Calculations on the neutral cadmium vacancy in CdAsP (I212121) with DFT-r2SCAN yield a change in total supercell magnetisation on introducing a vacancy of 0.40 Bohr magnetons.